[r²SCAN+rVV10] scandium-doped Hf₀.₅Zr₀.₅O₂ in the polar Pca2_1 phase, Sc on 6.25% of cation sites with compensating V_O on 1.56% of O sites, (111)-oriented film, ε = +1% (biaxial), one Hf₁₅Zr₁₅Sc₂O₆₃ special quasirandom structure, monodomain, x1 along the long cell axis, x3 along P referenced to fluorite (remark: not checked against measurements): elastic modulus C11 = 352 GPa, elastic modulus C22 = 386 GPa, elastic modulus C33 = 388 GPa, elastic modulus C23 = 125 GPa, elastic modulus C13 = 102 GPa, elastic modulus C12 = 135 GPa
[LDA] wurtzite GaN alloyed with B at 25% of the cation sites, unstressed single-domain crystal, disorder represented by a single Ga₃₆B₁₂N₄₈ quasirandom cell (remark: not checked against measurements): elastic modulus C11 = 436 GPa, elastic modulus C12 = 152 GPa, elastic modulus C13 = 109 GPa, elastic modulus C33 = 432 GPa, elastic modulus C44 = 117 GPa
[r²SCAN] wurtzite Al₀.₈₃Sc₀.₁₇N alloyed with In at 8.33% of the cation sites, unstressed single-domain crystal, disorder represented by a single Al₃₆Sc₈In₄N₄₈ quasirandom cell (remark: not checked against measurements): elastic modulus C11 = 332 GPa, elastic modulus C12 = 140 GPa, elastic modulus C13 = 120 GPa, elastic modulus C33 = 284 GPa, elastic modulus C44 = 101 GPa
[LDA] wz-AlN:Ca,Hf with 8.33% Ca and 8.33% Hf as percentages of all cation sites, (0001) film, biaxial strain ε = -1%, one Al₄₀Ca₄Hf₄N₄₈ quasirandom cell, no domain walls (remark: not checked against measurements): elastic modulus C11 = 335 GPa, elastic modulus C12 = 153 GPa, elastic modulus C13 = 126 GPa, elastic modulus C33 = 302 GPa, elastic modulus C44 = 91 GPa
[r²SCAN+rVV10] ZrO₂, polar orthorhombic phase (Pca21), (001) film, +1% biaxial strain, single domain, axis 1 = long axis, axis 3 ∥ P (fluorite reference) (remark: not checked against measurements): elastic modulus C11 = 327 GPa, elastic modulus C22 = 378 GPa, elastic modulus C33 = 359 GPa, elastic modulus C23 = 116 GPa, elastic modulus C13 = 92 GPa, elastic modulus C12 = 116 GPa
[r²SCAN] polar orthorhombic (Pca21) Hf0.5Zr0.5O2 with Er on 6.25% of the cation sites and compensating vacancies on 1.56% of the O sites, (111) film at 0% biaxial strain, one quasi-random Hf15Zr15Er2O63 cell, single domain, axis 1 the long one and 3 along the polarization as counted from fluorite (remark: not checked against measurements): elastic modulus C11 = 357 GPa, elastic modulus C22 = 387 GPa, elastic modulus C33 = 386 GPa, elastic modulus C23 = 128 GPa, elastic modulus C13 = 109 GPa, elastic modulus C12 = 141 GPa
[r²SCAN] polar orthorhombic (Pca21) Hf0.5Zr0.5O2 with Y on 12.5% of the cation sites and compensating vacancies on 3.12% of the O sites, (111) film at -2% biaxial strain, one quasi-random Hf14Zr14Y4O62 cell, single domain, axis 1 the long one and 3 along the polarization as counted from fluorite (remark: not checked against measurements): elastic modulus C11 = 368 GPa, elastic modulus C22 = 399 GPa, elastic modulus C33 = 403 GPa, elastic modulus C23 = 143 GPa, elastic modulus C13 = 132 GPa, elastic modulus C12 = 157 GPa
[GGA-PBEsol] Pca2₁ HfO₂ with an uncompensated oxygen-vacancy concentration of 1.56% of the O sublattice, (111) film, ε_biaxial = 0%, Hf₃₂O₆₃ per cell, monodomain, long axis ∥ x_1, P (vs. fluorite) along +x_3 (remark: not checked against measurements): elastic modulus C11 = 392 GPa, elastic modulus C22 = 392 GPa, elastic modulus C33 = 375 GPa, elastic modulus C23 = 128 GPa, elastic modulus C13 = 119 GPa, elastic modulus C12 = 155 GPa
[r²SCAN+rVV10] wurtzite GaN alloyed with Sc at 41.7% of the cation sites, (0001) film, biaxial strain ε = -1%, one Ga₂₈Sc₂₀N₄₈ quasirandom cell, no domain walls (remark: not checked against measurements): elastic modulus C11 = 282 GPa, elastic modulus C12 = 148 GPa, elastic modulus C13 = 132 GPa, elastic modulus C33 = 228 GPa, elastic modulus C44 = 70 GPa
[LDA] wurtzite GaN alloyed with Lu at 4.17% of the cation sites, unstressed single-domain crystal, disorder represented by a single Ga₄₆Lu₂N₄₈ quasirandom cell (remark: not checked against measurements): elastic modulus C11 = 348 GPa, elastic modulus C12 = 138 GPa, elastic modulus C13 = 107 GPa, elastic modulus C33 = 378 GPa, elastic modulus C44 = 91 GPa
[r²SCAN+rVV10] polar orthorhombic HfO₂ (space group Pca2_1) with 12.5% of the cations replaced by Ga and 12.5% by Nb, zero stress, single Hf₂₄Ga₄Nb₄O₆₄ SQS, single domain, axis 1 ∥ long axis, axis 3 ∥ P (fluorite reference) (remark: not checked against measurements): elastic modulus C11 = 254 GPa, elastic modulus C22 = 367 GPa, elastic modulus C33 = 386 GPa, elastic modulus C23 = 125 GPa, elastic modulus C13 = 66 GPa, elastic modulus C12 = 87 GPa
[r²SCAN] polar orthorhombic (Pca21) ZrO2 with Te on 12.5% of the cation sites, stress-free, one quasi-random Zr28Te4O64 cell, single domain, axis 1 the long one and 3 along the polarization as counted from fluorite (remark: not checked against measurements): elastic modulus C11 = 321 GPa, elastic modulus C22 = 325 GPa, elastic modulus C33 = 335 GPa, elastic modulus C23 = 113 GPa, elastic modulus C13 = 100 GPa, elastic modulus C12 = 134 GPa
[LDA] yttrium-doped Hf₀.₅Zr₀.₅O₂ in the polar Pca2_1 phase, Y on 6.25% of cation sites with compensating V_O on 1.56% of O sites, (001)-oriented film, ε = 0% (biaxial), one Hf₁₅Zr₁₅Y₂O₆₃ special quasirandom structure, monodomain, x1 along the long cell axis, x3 along P referenced to fluorite (remark: not checked against measurements): elastic modulus C11 = 395 GPa, elastic modulus C22 = 390 GPa, elastic modulus C33 = 380 GPa, elastic modulus C23 = 134 GPa, elastic modulus C13 = 133 GPa, elastic modulus C12 = 166 GPa
[r²SCAN+rVV10] polar orthorhombic (Pca21) HfO2 with In on 6.25% of the cation sites and compensating vacancies on 1.56% of the O sites, (001) film at -2% biaxial strain, one quasi-random Hf30In2O63 cell, single domain, axis 1 the long one and 3 along the polarization as counted from fluorite (remark: not checked against measurements): elastic modulus C11 = 459 GPa, elastic modulus C22 = 416 GPa, elastic modulus C33 = 439 GPa, elastic modulus C23 = 157 GPa, elastic modulus C13 = 147 GPa, elastic modulus C12 = 204 GPa
[GGA-PBEsol] polar o-Hf₀.₅Zr₀.₅O₂ with 6.25% of the cations replaced by C, zero stress, single Hf₁₅Zr₁₅C₂O₆₄ SQS, single domain, axis 1 ∥ long axis, axis 3 ∥ P (fluorite reference) (remark: not checked against measurements): elastic modulus C11 = 338 GPa, elastic modulus C22 = 348 GPa, elastic modulus C33 = 360 GPa, elastic modulus C23 = 122 GPa, elastic modulus C13 = 112 GPa, elastic modulus C12 = 128 GPa
[LDA] polar orthorhombic (Pca21) ZrO2 with Sc on 6.25% of the cation sites and Mo on 3.12% of the cation sites, stress-free, one quasi-random Zr29Sc2MoO64 cell, single domain, axis 1 the long one and 3 along the polarization as counted from fluorite (remark: not checked against measurements): elastic modulus C11 = 381 GPa, elastic modulus C22 = 382 GPa, elastic modulus C33 = 365 GPa, elastic modulus C23 = 128 GPa, elastic modulus C13 = 119 GPa, elastic modulus C12 = 154 GPa
[LDA] polar orthorhombic (Pca21) ZrO2 with Sr on 3.12% of the cation sites and compensating vacancies on 1.56% of the O sites, (111) film at -2% biaxial strain, one quasi-random Zr31SrO63 cell, single domain, axis 1 the long one and 3 along the polarization as counted from fluorite (remark: not checked against measurements): elastic modulus C11 = 414 GPa, elastic modulus C22 = 371 GPa, elastic modulus C33 = 341 GPa, elastic modulus C23 = 122 GPa, elastic modulus C13 = 140 GPa, elastic modulus C12 = 179 GPa
[GGA-PBEsol] yttrium-doped ZrO₂ in the polar Pca2_1 phase, Y on 6.25% of cation sites with compensating V_O on 1.56% of O sites, (001)-oriented film, ε = -1% (biaxial), one Zr₃₀Y₂O₆₃ special quasirandom structure, monodomain, x1 along the long cell axis, x3 along P referenced to fluorite (remark: not checked against measurements): elastic modulus C11 = 379 GPa, elastic modulus C22 = 369 GPa, elastic modulus C33 = 375 GPa, elastic modulus C23 = 134 GPa, elastic modulus C13 = 126 GPa, elastic modulus C12 = 168 GPa
[HSE] polar orthorhombic (Pca21) ZrO2 with S on 3.12% of the anion sites, fully relaxed Zr₃₂O₆₂S₂ supercell, single-domain, x_1 along the long axis and x_3 along P, with P referenced to fluorite (remark: not checked against measurements): elastic modulus C11 = 347 GPa, elastic modulus C22 = 366 GPa, elastic modulus C33 = 353 GPa, elastic modulus C23 = 123 GPa, elastic modulus C13 = 96 GPa, elastic modulus C12 = 140 GPa
[r²SCAN+rVV10] polar o-HfO₂ with 18.8% of the cations replaced by Sn, zero stress, single Hf₂₆Sn₆O₆₄ SQS, single domain, axis 1 ∥ long axis, axis 3 ∥ P (fluorite reference) (remark: not checked against measurements): elastic modulus C11 = 263 GPa, elastic modulus C22 = 392 GPa, elastic modulus C33 = 371 GPa, elastic modulus C23 = 112 GPa, elastic modulus C13 = 45 GPa, elastic modulus C12 = 103 GPa
[GGA-PBEsol] wurtzite GaN alloyed with La at 16.7% of the cation sites, (0001) film, biaxial strain ε = +1%, one Ga₄₀La₈N₄₈ quasirandom cell, no domain walls (remark: not checked against measurements): elastic modulus C11 = 238 GPa, elastic modulus C12 = 109 GPa, elastic modulus C13 = 95 GPa, elastic modulus C33 = 260 GPa, elastic modulus C44 = 65 GPa
[r²SCAN+rVV10] wurtzite Al₀.₆₇Sc₀.₃₃N with substitutional Ca (4.17% of cations) and substitutional O (4.17% of anions), unstressed single-domain crystal, disorder represented by a single Al₃₀Sc₁₆Ca₂N₄₆O₂ quasirandom cell (remark: not checked against measurements): elastic modulus C11 = 296 GPa, elastic modulus C12 = 155 GPa, elastic modulus C13 = 132 GPa, elastic modulus C33 = 183 GPa, elastic modulus C44 = 103 GPa
[r²SCAN] polar Pca2₁ ZrO₂ with cation-site Y and anion-site F fractions of 6.25% and 3.12% respectively, zero stress, single Zr₃₀Y₂O₆₂F₂ SQS, single domain, axis 1 ∥ long axis, axis 3 ∥ P (fluorite reference) (remark: not checked against measurements): elastic modulus C11 = 341 GPa, elastic modulus C22 = 375 GPa, elastic modulus C33 = 370 GPa, elastic modulus C23 = 125 GPa, elastic modulus C13 = 100 GPa, elastic modulus C12 = 132 GPa
[r²SCAN+rVV10] wurtzite GaN with Lu on 8.33% of the cation sites, (0001) film at -1% biaxial strain, one quasi-random Ga44Lu4N48 cell, single domain (remark: not checked against measurements): elastic modulus C11 = 344 GPa, elastic modulus C12 = 149 GPa, elastic modulus C13 = 114 GPa, elastic modulus C33 = 363 GPa, elastic modulus C44 = 85 GPa
[LDA] polar orthorhombic (Pca21) Hf0.5Zr0.5O2, (101) film at +2% biaxial strain, one quasi-random Hf16Zr16O64 cell, single domain, axis 1 the long one and 3 along the polarization as counted from fluorite (remark: not checked against measurements): elastic modulus C11 = 366 GPa, elastic modulus C22 = 407 GPa, elastic modulus C33 = 383 GPa, elastic modulus C23 = 128 GPa, elastic modulus C13 = 111 GPa, elastic modulus C12 = 133 GPa
[LDA] wz-Al₀.₇₅Sc₀.₂₅N:Mg,Ti with 8.33% Mg and 8.33% Ti as percentages of all cation sites, unstressed single-domain crystal, disorder represented by a single Al₂₈Sc₁₂Ti₄Mg₄N₄₈ quasirandom cell (remark: not checked against measurements): elastic modulus C11 = 302 GPa, elastic modulus C12 = 157 GPa, elastic modulus C13 = 140 GPa, elastic modulus C33 = 172 GPa, elastic modulus C44 = 101 GPa
[r²SCAN+rVV10] lead-doped HfO₂ in the polar Pca2_1 phase, Pb on 6.25% of cation sites with compensating V_O on 3.12% of O sites, zero stress, single Hf₃₀Pb₂O₆₂ SQS, single domain, axis 1 ∥ long axis, axis 3 ∥ P (fluorite reference) (remark: not checked against measurements): elastic modulus C11 = 363 GPa, elastic modulus C22 = 355 GPa, elastic modulus C33 = 358 GPa, elastic modulus C23 = 116 GPa, elastic modulus C13 = 102 GPa, elastic modulus C12 = 129 GPa
[LDA] polar orthorhombic (Pca21) ZrO2 with Ge on 3.12% of the cation sites and uncompensated vacancies on 1.56% of the O sites, stress-free, one quasi-random Zr31GeO63 cell, single domain, axis 1 the long one and 3 along the polarization as counted from fluorite (remark: not checked against measurements): elastic modulus C11 = 380 GPa, elastic modulus C22 = 365 GPa, elastic modulus C33 = 354 GPa, elastic modulus C23 = 122 GPa, elastic modulus C13 = 118 GPa, elastic modulus C12 = 152 GPa
[LDA] polar orthorhombic HfO₂ (space group Pca2_1) with 6.25% of the cations replaced by Sc and 3.12% by W, zero stress, single Hf₂₉Sc₂WO₆₄ SQS, single domain, axis 1 ∥ long axis, axis 3 ∥ P (fluorite reference) (remark: not checked against measurements): elastic modulus C11 = 414 GPa, elastic modulus C22 = 409 GPa, elastic modulus C33 = 395 GPa, elastic modulus C23 = 137 GPa, elastic modulus C13 = 129 GPa, elastic modulus C12 = 165 GPa
[r²SCAN+rVV10] polar orthorhombic (Pca21) HfO2 with Er on 6.25% of the cation sites and compensating vacancies on 1.56% of the O sites, (001) film at 0% biaxial strain, one quasi-random Hf30Er2O63 cell, single domain, axis 1 the long one and 3 along the polarization as counted from fluorite (remark: not checked against measurements): elastic modulus C11 = 391 GPa, elastic modulus C22 = 399 GPa, elastic modulus C33 = 394 GPa, elastic modulus C23 = 131 GPa, elastic modulus C13 = 120 GPa, elastic modulus C12 = 154 GPa
[r²SCAN] strontium-doped Hf₀.₅Zr₀.₅O₂ in the polar Pca2_1 phase, Sr on 3.12% of cation sites with compensating V_O on 1.56% of O sites, (111)-oriented film, ε = -3% (biaxial), one Zr₁₆Hf₁₅SrO₆₃ special quasirandom structure, monodomain, x1 along the long cell axis, x3 along P referenced to fluorite (remark: not checked against measurements): elastic modulus C11 = 415 GPa, elastic modulus C22 = 391 GPa, elastic modulus C33 = 377 GPa, elastic modulus C23 = 129 GPa, elastic modulus C13 = 135 GPa, elastic modulus C12 = 171 GPa
[GGA-PBEsol] boron-doped HfO₂ in the polar Pca2_1 phase, B on 12.5% of cation sites with compensating V_O on 3.12% of O sites, zero stress, single Hf₂₈B₄O₆₂ SQS, single domain, axis 1 ∥ long axis, axis 3 ∥ P (fluorite reference) (remark: not checked against measurements): elastic modulus C11 = 303 GPa, elastic modulus C22 = 298 GPa, elastic modulus C33 = 344 GPa, elastic modulus C23 = 98 GPa, elastic modulus C13 = 98 GPa, elastic modulus C12 = 99 GPa